Calculated properties

Crystal; Symmetry; System; Functional; Remark; Result
the gas-phase ion-pair formation e⁻ + HNsBu2 → CH3CHNHCH(CH3)CH2CH3⁺ + C2H5⁻ + e⁻; -; parent molecule: di-sec-butylamine; CCSD(T)//ωB97X-D3(BJ); not checked against measurements; thermochemical threshold at 0 K 8.68 eV
cubic zinc sulfide; No. 216; stretched along [100], otherwise unconstrained; r2SCAN; -; "length of the most stretched Zn–S bond at 0% tensile strain 2.335 Å; length of the most stretched Zn–S bond at 1% tensile strain 2.337 Å; length of the most stretched Zn–S bond at 2.5% tensile strain 2.340 Å; length of the most stretched Zn–S bond at 5% tensile strain 2.348 Å; length of the most stretched Zn–S bond at 7.5% tensile strain 2.356 Å; length of the most stretched Zn–S bond at 10% tensile strain 2.366 Å"
AlH2(EtCp) adsorbed on Al-terminated NiAl(100); -; -; r2SCAN+rVV10//rev-vdW-DF2; "the same calculation in rev-vdW-DF2 missed its lab check on binding energies; an adsorbate's ring lies on the surface, and has nearly left its metal"; "free energy of adsorption with harmonic vibrational contributions at 200 °C and 10 Pa -2.23 eV; free energy of adsorption with harmonic vibrational contributions at 300 °C and 10 Pa -1.89 eV; free energy of adsorption with harmonic vibrational contributions at 400 °C and 10 Pa -1.56 eV"
OH-terminated m-HfO2(-111) (terminal OH: 2.3 nm⁻², bridging OH: 2.3 nm⁻²); -; "C atom (bonded to 3 H and N; one of 6 alike) of intact adsorbed ZrCp(NMe2)3, θ = 0.76 nm⁻²"; r2SCAN ΔSCF on r2SCAN+rVV10 geometries; not checked against measurements; "carbon 1s binding energy minus that of carbon bonded to 3 hydrogen atoms and one nitrogen atom in gaseous ZrCp(NMe2)3 0.06 eV; initial-state part of the C 1s shift (relative to C bonded to 3 H and N in gaseous ZrCp(NMe2)3) 0.92 eV"
amorphous In-Ga-Zn oxide (In:Ga:Zn = 1:1:4); -; "Zn atom (bonded to 5 O; 3.68 Å from the defect) at an O vacancy holding two H (charge +2; as one H on metal and a hydroxyl; the missing O was bonded to 1 In, 1 Ga and 2 Zn; nearest metals Ga at 1.9 Å, Zn at 2.0 Å, In at 2.6 Å, Ga at 3.3 Å and Zn at 3.5 Å)"; HSE06 on r2SCAN geometries; "such values missed their lab check; a learned potential made the glass; the structure isn't a minimum in HSE06"; QCC C_Q for Zn-67 15.0 MHz
Re(0001) with a terrace F density of 8.6 per nm²; -; etch step *ReF4 + *F → ReF5(g) (the Re is an adatom, and takes F from the terrace), 1.05 nm^2 surface supercell; rev-vdW-DF2//r2SCAN+rVV10; "not checked against measurements; the open-shell product is less sure; the reference surface relaxed to a lower form; the surface rearranged as it relaxed"; "reaction energy to the separated products 3.04 eV; ΔE_des of the gaseous product 2.96 eV"
reaction AlH2(N(CH3)3)* → AlH(N(CH3)3)* + H* on Al/Cu-terminated η2-CuAl(001) (axes b < c < a); -; -; RPBE//rev-vdW-DF2; -; transition-state energy relative to the adsorbed reactant 0.62 eV
silicon; -; (S_Si + Sn_Si) complex, ground-state configuration in each charge state; HSE06; -; "relaxation volume (charge state +2, electron reservoir at the VBM) 11.3 Å³; relaxation volume for q = +2, EF at the CBM 5.6 Å³; formation energy shift per percent of tensile biaxial (001) strain, q = +2, at EF = EV -87 meV/%; minimum ∂E_form/∂ε over orientations, uniaxial tension along [110] with lateral relaxation, charge state +2, Fermi level at Ev -42 meV/%; max. dE_f/dε over orientations (uniaxial stress ∥ [110], tensile ε > 0, q = +2, EF = E_VBM) -40 meV/%"
shorted FeCAP made of (001)-oriented Pca21 Hf0.5Zr0.5O2 and (0001)-oriented, molybdenum-terminated MoN electrodes; -; film thickness 8 cation planes, chemically ordered alloy, NiAs-structured MoN strained in-plane to match the film, atomically sharp interfaces, single-domain state, P measured from cubic fluorite; LDA on r2SCAN+rVV10 geometries; "the same calculation in r2SCAN+rVV10 missed its lab check; the electrode is strained by up to 8.1%; includes any change in the interface's bonding"; change in the interfacial barrier EC − EF on ferroelectric switching (P away from minus toward the electrode) -0.91 eV
zinc blende Si0.5Ge0.5; -; Mn_Si, an ordered alloy, charge +1, spin 1, about Td symmetry, nucleus: Si with 4 Ge at 2.39 to 2.41 Å, 3.94 Å from the atom with the most spin, mean of 12 alike; PBEsol on HSE06 geometries; may be spin-contaminated; N↑ − N↓ in the atom's Voronoi cell -0.012 electrons
Co at the grain boundary of a Σ3 (112)[1-10] symmetric tilt bicrystal of fcc Ir; -; GB solute coverage = 1.38 atoms nm⁻²; PBEsol; the same calculation in r2SCAN missed its lab check; ΔE_seg of the lowest-energy segregation site vs. the most stable bulk Ir site (negative = favourable) -0.11 eV
H transfer from adsorbed MoO(OH)Br2 to the Mo/Si-terminated tetragonal MoSi2(110) surface to give MoO2Br2* and H*; -; -; RPBE//rev-vdW-DF2; -; transition-state energy relative to the adsorbed reactant 0.81 eV